{"compound": "InGaSe2", "space_group": "P42/m, No. 84", "method": "r2SCAN", "energy of formation [eV/atom]": -0.5}
{"compound": "Rb2NaFeH6", "space_group": "P-3m1, No. 164", "method": "SevenNet-0 (machine-learned potential)", "bulk modulus [GPa]": 14}
{"compound": "Pt3SSe3Te2", "space_group": "Cm, No. 8", "system": "biaxial ε∥ = +2%, (001) plane", "method": "HISS", "calculated band gap [eV]": 0.0}
{"compound": "Hf2Ir2Co2InSn", "space_group": "P-4m2, No. 115", "method": "PET-OMat-S (machine-learned potential)", "shear modulus (Hill average) [GPa]": 74.04, "Young's modulus (Hill average) [GPa]": 193.8, "elastic constant C11 [GPa]": 280.8, "elastic constant C12 [GPa]": 91.95, "elastic constant C13 [GPa]": 134.1, "elastic constant C33 [GPa]": 235.0}
{"compound": "Sr4SSe3", "space_group": "Cmmm", "method": "HSE06", "remark": "doubtful", "mean electron mass [m_e]": 0.39}
{"compound": "C14H4Te12", "space_group": "P-1", "method": "MS0", "remark": "doubtful: it includes the strain energy of another functional's geometry", "energy of formation [eV/atom]": 0.7}
{"compound": "NiAlSn", "space_group": "F-43m, No. 216", "system": "in the NiAlGe lattice", "method": "PBEsol", "net moment [μB/atom]": 0.0}
{"compound": "Sn4CdTe5", "space_group": "I4, No. 79", "system": "in the Sn4GeTe5 lattice", "method": "PBEsol", "calculated band gap [eV]": 0.0}